DFT results

| compound | case | theory | remark | result |
|---|---|---|---|---|
| amorphous In-Zn-O with In:Zn = 2:1 | O atom (of a hydroxyl; neighbours In at 2.16 Å (which has 6 O), In at 2.30 Å (6 O); H at 0.984 Å; 0.98 Å from the defect) at interstitial H (charge -1; as a hydroxyl; nearest metals Zn at 2.2 Å, In at 2.6 Å, Zn at 2.9 Å, In at 3.1 Å and In at 3.1 Å) | r²SCAN | such values missed their lab check; a learned potential made the glass; the structure isn't a minimum in HSE06; it may ionize in a larger cell; metals trap two of the electrons, and in HSE06 such forms are almost never as stable as charge +1; includes a lasting rearrangement of the glass | nuclear quadrupole coupling constant C_Q of ¹⁷O -6.40 MHz; asymmetry η$_{Q}$ of the quadrupole coupling tensor 0.53 |
| amorphous Ga-Zn-O with Ga:Zn = 1:1 | O atom (bonded to 3 Zn; 2.51 Å from the defect) at an O vacancy holding one H (charge -1; as H on metal; the missing O was bonded to 1 Ga and 3 Zn; nearest metals Ga at 1.5 Å, Zn at 1.7 Å, Zn at 1.8 Å, Zn at 2.0 Å and Ga at 3.3 Å) | r²SCAN | such values missed their lab check; a learned potential made the glass; metals trap two of the electrons, and in HSE06 such forms are almost never as stable as charge +1 | nuclear quadrupole coupling constant C_Q of ¹⁷O 4.12 MHz; asymmetry η$_{Q}$ of the quadrupole coupling tensor 0.57 |
| amorphous phase of In-Ga-Zn-O with 3:1:2 cation stoichiometry | O atom (neighbours Zn at 1.84 Å (which has 4 O), In at 2.10 Å (5 O), In at 2.13 Å (5 O); 3.04 Å from the defect) at an O vacancy holding one H (charge +1; as H on metal; the missing O was bonded to 2 In and 2 Zn; nearest metals Zn at 1.9 Å, In at 2.1 Å, In at 2.9 Å, Zn at 3.1 Å and Ga at 3.1 Å) | r²SCAN | such values missed their lab check; a learned potential made the glass | nuclear quadrupole coupling constant C_Q of ¹⁷O 4.79 MHz; asymmetry η$_{Q}$ of the quadrupole coupling tensor 0.39 |
| a-InGaZnO$_{4}$ (low density, 5.24 g/cc) | O atom (bonded to 3 In and 1 Ga; 3.39 Å from the defect) at interstitial H (charge -1; as H on metal; nearest metals Ga at 1.6 Å, Ga at 1.8 Å, Ga at 2.6 Å, Zn at 2.7 Å and Zn at 3.4 Å) | HSE06 on r2SCAN geometries | such values missed their lab check; a learned potential made the glass; usually not the lowest form at this charge | nuclear quadrupole coupling constant C_Q of ¹⁷O 2.18 MHz |
| amorphous In-Ga-Zn oxide (In:Ga:Zn = 1:3:2) | O atom (bonded to 1 Ga and 2 Zn; 3.82 Å from the defect) at an O vacancy holding one H (charge +1; as H on metal; the missing O was bonded to 1 In, 1 Ga and 2 Zn; nearest metals Ga at 1.7 Å, Zn at 2.1 Å, Zn at 2.3 Å, In at 2.8 Å and Ga at 3.5 Å) | HSE06 on r2SCAN geometries | such values missed their lab check; a learned potential made the glass | nuclear quadrupole coupling constant C_Q of ¹⁷O 5.24 MHz |
| amorphous In-Ga-Zn oxide (In:Ga:Zn = 1:1:2) | O atom (bonded to 2 Ga and 1 Zn; 3.48 Å from the defect) at an O vacancy holding two H (charge 0; as two H on metals; the missing O was bonded to 3 In and 1 Zn; nearest metals In at 2.1 Å, Zn at 2.3 Å, In at 2.5 Å, In at 2.6 Å and Zn at 3.4 Å) | HSE06 on r2SCAN geometries | such values missed their lab check; a learned potential made the glass; includes a lasting rearrangement of the glass | nuclear quadrupole coupling constant C_Q of ¹⁷O 5.46 MHz |
| amorphous In2O3 | O atom (bonded to 3 In; 3.20 Å from the defect) at interstitial H (charge +1; as a hydroxyl; nearest metals In at 2.5 Å, In at 2.5 Å, In at 2.6 Å, In at 2.7 Å and In at 2.8 Å) | HSE06 on r2SCAN geometries | such values missed their lab check; a learned potential made the glass | nuclear quadrupole coupling constant C_Q of ¹⁷O 4.61 MHz |
| amorphous In-Ga-O with In:Ga = 3:1 | O atom (bonded to 3 In at 1.98 to 2.07 Å), sample 2, generated by quenching, no defect introduced | HSE06 on r2SCAN geometries | such values missed their lab check; a learned potential made the glass | nuclear quadrupole coupling constant C_Q of ¹⁷O 5.83 MHz |
| amorphous phase of In-Ga-Zn-O with 2:1:2 cation stoichiometry | O atom (neighbours Zn at 1.92 Å (which has 4 O), Zn at 1.94 Å (4 O), In at 2.01 Å (4 O); 3.12 Å from the defect) at an O vacancy (charge +2; the missing O was bonded to 3 In; nearest metals In at 2.5 Å, In at 2.5 Å, In at 2.5 Å, In at 3.3 Å and Zn at 3.4 Å) | r²SCAN | such values missed their lab check; a learned potential made the glass; includes a lasting rearrangement of the glass | nuclear quadrupole coupling constant C_Q of ¹⁷O 6.09 MHz; asymmetry η$_{Q}$ of the quadrupole coupling tensor 0.60 |
| amorphous phase of In-Ga-Zn-O with 4:2:3 cation stoichiometry | O atom (bonded to 4 In; 3.95 Å from the defect) at an O vacancy holding two H (charge +2; as one H on metal and a hydroxyl; the missing O was bonded to 1 In, 1 Ga and 2 Zn; nearest metals Ga at 1.8 Å, Zn at 2.1 Å, In at 2.5 Å, Zn at 2.9 Å and Zn at 3.5 Å) | LAK on r2SCAN geometries | such values missed their lab check; a learned potential made the glass | nuclear quadrupole coupling constant C_Q of ¹⁷O 2.14 MHz |
| amorphous phase of In-Ga-Zn-O with 2:1:3 cation stoichiometry | O atom (bonded to 2 In and 2 Zn; 3.22 Å from the defect) at an O vacancy (charge 0; the missing O was bonded to 2 In and 1 Zn; nearest metals Zn at 1.7 Å, In at 1.9 Å, In at 2.1 Å, In at 3.3 Å and Zn at 3.5 Å) | r²SCAN | such values missed their lab check; a learned potential made the glass; it may ionize in a larger cell | nuclear quadrupole coupling constant C_Q of ¹⁷O -1.83 MHz; asymmetry η$_{Q}$ of the quadrupole coupling tensor 0.60 |
| amorphous Ga-Zn oxide (Ga:Zn = 5:1) | O atom (bonded to 2 Ga and 1 Zn; 3.78 Å from the defect) at interstitial H (charge -1; as a hydroxyl; nearest metals Zn at 2.4 Å, Ga at 2.4 Å, Ga at 2.9 Å, Ga at 3.1 Å and Ga at 3.6 Å) | r²SCAN | such values missed their lab check; a learned potential made the glass; metals trap two of the electrons, and in HSE06 such forms are almost never as stable as charge +1; includes a lasting rearrangement of the glass; the sign means little, as η is near 1 | nuclear quadrupole coupling constant C_Q of ¹⁷O 5.03 MHz; asymmetry η$_{Q}$ of the quadrupole coupling tensor 0.98 |